Computed values

1. RbMg₄P₂As in P4/mmm, +3.6% uniaxial strain along [100]: HSE volume 25.9 Å³/atom
2. RhAsS in P2₁3: GGA-PBEsol volume 16.0 Å³/atom